Computed values

| Crystal | Symmetry | Theory | Shear modulus [GPa] | Young's modulus [GPa] | Poisson ratio | Density [g/cm³] | Hydrostatic bulk modulus [GPa] | Universal anisotropy index | experimental value |
|---|---|---|---|---|---|---|---|---|---|
| orthorhombic RhPt<sub>3</sub>Zn intermetallic | Cmcm | r2SCAN | 81.9 | 221 | 0.35 | 17.2 | 240 | 0.60 | - |
| Mg3PdIn3Ge2 | P-62m | r2SCAN | 24.9 | 66.6 | 0.34 | 6.02 | 67.0 | 0.13 | - |
| CdIn2GeN4 | I-42m | r2SCAN | 63.3 | 166 | 0.32 | 6.83 | 150 | 1.3 | - |
| cubic MgNbIrZn intermetallic | F-43m | r2SCAN | 61.1 | 163 | 0.34 | 9.97 | 168 | 2.1 | - |
| MnFe4SiB2 | I4/mcm | r2SCAN | 127 | 317 | 0.24 | 6.90 | 207 | 0.19 | - |
| NiPtO3 | R-3 | r2SCAN+U | 79.2 | 210 | 0.33 | 9.47 | 200 | 0.43 | - |
| trigonal La<sub>6</sub>Ge<sub>3</sub>S<sub>14</sub> | P3 | r2SCAN | 31.1 | 80.2 | 0.29 | 4.51 | 64.0 | 0.10 | La6Ge3S14 (Dy6Ge2.5S14 type, P63): density 4.6 g/cm³ (X-ray density) |
| monoclinic niobium oxide diiodide | C2 | r2SCAN+rVV10 | 20.4 | 49.9 | 0.22 | 5.55 | 23.7 | 2.7 | - |